Calculated properties

According to scalar-relativistic CCSD(T), an isolated pair of neutral Sc and Pb atoms (lowest electronic state found, relative to the separate atoms) (remark: not checked against measurements) has an interatomic potential at 0.45 Å of 3185.6 eV, an interatomic potential at 0.5 Å of 2325.9 eV, an interatomic potential at 0.6 Å of 1315.1 eV, an interatomic potential at 0.7 Å of 765.2 eV, an interatomic potential at 0.8 Å of 463.8 eV and an interatomic potential at 0.9 Å of 294.1 eV.

According to scalar-relativistic ωB97M-V, a single gas-phase pair of neutral N and Fe atoms (lowest electronic state found, relative to the separated-atom limit) (remark: not checked against measurements) has an interatomic potential at 0.125 Å of 8954.8 eV, an interatomic potential at 0.15 Å of 6510.2 eV, an interatomic potential at 0.2 Å of 3714.3 eV, an interatomic potential at 0.25 Å of 2287.7 eV, an interatomic potential at 0.3 Å of 1504.9 eV and an interatomic potential at 0.35 Å of 1044.1 eV.